First-principles data

Within r2SCAN, Ag6Al in C2/m, No. 12 is found to have a silver 4d occupation number per atom of 9.8, an occupied Ag 4d band center relative to the Fermi level of -5.01 eV, an aluminum 3p occupation number per atom of 2.7 and an occupied Al 3p band center relative to the Fermi level of -3.44 eV.
As2Te in P-3m1, No. 164 was studied in r2SCAN+rVV10, where its density of states at the Fermi level with spin-orbit coupling equals 0.04 per eV per atom.
(H3O)2SnCl6·8H2O in P21/c, No. 14 was studied in HSE06, where its computed minimum direct band gap equals 4.74 eV, its computed electronic band gap Eg with SOC included equals 4.65 eV and its computed direct gap Eg,dir with spin-orbit coupling included equals 4.74 eV.
Within r2SCAN, CaMg3Zn3 in P63/m, No. 176 is found to have an unscreened intraband plasma energy of 4.34 eV, a lowest principal unscreened plasma frequency of 4.14 eV, a lowest plasmon energy ħω_pl of 11.80 eV, a quasi-static Q_LSPR (−ε1/ε2) at 633 nm of 1.1, a solar absorptance αs (opaque) of 23 % and a fraction of daylight transmitted by a 10-nm-thick film of 20 %.
Within r2SCAN, Ga2NiSe4 in P1, No. 1 is found to have a second-order elastic constant C44 of 15.9 GPa, a second-order elastic constant C55 of 35.4 GPa, a second-order elastic constant C66 of 17.3 GPa, a second-order elastic constant C14 of 5.0 GPa, a second-order elastic constant C15 of 2.4 GPa and a second-order elastic constant C16 of -6.4 GPa.
Ba5Bi2Sb in Pbam, No. 55 was studied in r2SCAN+rVV10, where its density of states at the Fermi energy equals 0.093 per eV per atom.
OsPS in P21/c, No. 14 was studied in r2SCAN + spin-orbit coupling, where its valence-band spin-splitting energy equals 0.00 meV, its valence-band spin-splitting strength αv equals 0.00 eV Å, its CB spin splitting equals 0.00 meV and its spin-splitting coefficient α for conduction electrons equals 0.00 eV Å.
Ru3Sn2S2 in R-3m was studied in r2SCAN, where its electric field gradient Vzz at Ru equals -7.30 ×10²¹ V/m², its electric field gradient asymmetry η at the ruthenium nucleus equals 0.20, its magnitude of CQ(Ru) equals 81.2 MHz, its highest-frequency Ru NQR line equals 24.2 MHz, its electric field gradient Vzz at S equals -2.58 ×10²¹ V/m² and its electric field gradient asymmetry η at the sulfur nucleus equals 0.00.
MnRuIr2 in I4/mmm was studied in r2SCAN, where its manganese 3d occupation number per atom equals 5.6, its occupied Mn 3d band center relative to the Fermi level equals -3.06 eV, its ruthenium 4d occupation number per atom equals 7.2, its occupied Ru 4d band center relative to the Fermi level equals -3.20 eV, its iridium 5d occupation number per atom equals 7.9 and its occupied Ir 5d band center relative to the Fermi level equals -3.61 eV.
Within r2SCAN+rVV10, C9H11Cd2NO13 in P-1 is found to have an electric field gradient Vzz at N of -7.86 ×10²¹ V/m², an electric field gradient asymmetry η at the nitrogen nucleus of 0.26, a magnitude of CQ(N) of 3.88 MHz and a highest-frequency N NQR line of 3.16 MHz.
Cu5Ni4Pd4 in I4/m, No. 87 was studied in r2SCAN, where its nickel site moment equals 0.86 μ_B and its palladium site moment equals 0.11 μ_B.
PtRu2Y4 in R-3m, No. 166 was studied in r2SCAN, where its yttrium 4d density of states at the Fermi energy per eV per yttrium atom equals 0.49, its ruthenium 4d density of states at the Fermi energy per eV per ruthenium atom equals 0.24 and its platinum 5d density of states at the Fermi energy per eV per platinum atom equals 0.11.
Al2B28Mg in P1, No. 1 was studied in r2SCAN, where its computed band gap Eg equals 0.95 eV.
Within r2SCAN+U shifted to the HSE06 gap, MnO6SnTi in P42nm, No. 102 is found to have a refractive index n (λ → ∞) of 2.36, a high-frequency dielectric constant of 5.58, a refractive index at a wavelength of 589 nm of 2.49, a Δn(λ → ∞) of 0.129, an optical birefringence at 589 nm of 0.128 and an absorption threshold for vertical transitions at α = 1 μm⁻¹ of 3.22 eV.
Within r2SCAN, Au2LaRh in I4/mmm, No. 139 is found to have a real dielectric function ε1(633 nm) of 5.4 and an ε″(633 nm) of 31.
Within r2SCAN+U, AgO15V6 in P-1, No. 2 is found to have a net magnetization of 0.05 μB/atom.
Within r2SCAN shifted to the HSE06 gap, ordered KNa0.5Li0.5S in Ibam, No. 72 is found to have a refractive index along the a axis at 589 nm of 1.91, a nb(589 nm) of 1.93 and a refractive index for 589 nm light polarised parallel to the c-axis of 1.91.
InNa3Pa2Te6 in C2/m, No. 12 was studied in r2SCAN+rVV10, where its effective mass of electrons equals 8.00 m₀.
Within r2SCAN, BaCr10S16 in P-1 is found to have a hole effective mass at 3° from the a axis of 3.9 m₀, a m* of holes at 4° from the normal to (001) of 4.7 m₀ and a hole effective mass at 12° from the b axis of 11 m₀.
Within r2SCAN, Al3CaCu2 in Cmcm, No. 63 is found to have an average partial charge on calcium by Bader partitioning of 1.35 e, an average partial charge on copper by Bader partitioning of -1.60 e and an average partial charge on aluminum by Bader partitioning of 0.62 e.
NbCr4Al in F-43m was studied in r2SCAN, where its NN Cr–Cr separation equals 2.39 Å, its nearest-neighbour Cr–Al distance equals 2.82 Å and its nearest-neighbour Nb–Cr distance equals 2.82 Å.
Hf(SeO3)2 in R3 was studied in r2SCAN+rVV10, where its energy separation ΔE to the next valence band equals 0.88 eV.
Na2PS2Se in C2/m, No. 12 was studied in r2SCAN, where its b-axis hole effective mass equals 0.78 m₀, its hole effective mass at 5° from the a axis equals 3.0 m₀ and its m* of holes at 5° from the normal to (001) equals 12 m₀.
SmIr2B2 in Fddd was studied in r2SCAN, where its mean atoms-in-molecules (AIM) basin volume for Sm equals 17.6 Å³, its mean atoms-in-molecules (AIM) basin volume for Ir equals 19.7 Å³ and its mean atoms-in-molecules (AIM) basin volume for B equals 8.5 Å³.